First-principles data

formula, space group, system, method, remark, overall energy of reaction per atom etched [eV]
bulk GaF3, R-3c, etch reaction GaF3(s) + HCl(g) → GaF2Cl(g) + HF(g), ωB97M-V//r2SCAN+rVV10, only r2SCAN+rVV10 has a lab check's verdict, 2.32
amorphous HfO2 surface with an F coverage of 6.7 nm⁻², -, "reaction Hf* + 4 F* + 4 HCl(g) → Hf vacancy + HfCl4(g) + 4 HF(g) at a top Hf atom (originally bonded to 5 F and 1 O), surface area of 1.19 nm² per cell", r2SCAN+rVV10, "this method missed its lab check on which materials etch; one patch of a glass that a learned potential made; the surface is metastable, as it has a lower form", 5.08
α-AlF3(01-12) with a single AlF3 ad-unit, -, "reaction Al* + 3 F* + 2 NH3(g) → AlF3(NH3)2(g) at the added Al atom (originally bonded to 5 F), surface area of 1.92 nm² per cell", r2SCAN+rVV10, not checked against measurements, 0.67
Cu(111) surface with an adatom, -, "reaction Cu* + HCl(g) + pyridine(g) → CuCl(py)(g) + 0.5 H2(g) (py = pyridine) at the added Cu atom (originally bonded to 3 Cu), surface area of 1.37 nm² per cell", r2SCAN+rVV10, not checked against measurements, -0.79
CuCl2 (bulk), C2/m, etch reaction CuCl2(s) + 2 PMe3(g) → CuCl2(PMe3)2(g), HSE06-D3(BJ)//r2SCAN+rVV10, only r2SCAN+rVV10 has a lab check's verdict, -0.88
amorphous Al2O3 surface with an F coverage of 7.2 nm⁻², -, "reaction Al* + 3 F* + 2 CO(g) → Al vacancy + AlF3(CO)2(g) at a top Al atom (originally bonded to 2 O and 2 F), surface area of 1.11 nm² per cell", r2SCAN+rVV10, "not checked against measurements; one patch of a glass that a learned potential made; the surface is metastable, as it has a lower form", 2.15
5-coordinated surface site of ScF3 (100), -, "reaction Sc* + 3 F* + 2 pyridine(g) → Sc vacancy + ScF3(py)2(g) (py = pyridine) at a top Sc atom (originally bonded to 5 F), surface area of 1.62 nm² per cell", ωB97M-V//r2SCAN+rVV10, not checked against measurements; the vacancy's form may be peculiar to r2SCAN+rVV10, 2.77
ZnF2(110) slab, -, "reaction Zn* + 2 F* + HCl(g) → Zn vacancy + ZnFCl(g) + HF(g) at a top Zn atom (originally bonded to 5 F), surface area of 1.65 nm² per cell", rev-vdW-DF2//r2SCAN+rVV10, r2SCAN+rVV10 missed its lab check on which materials etch, 2.48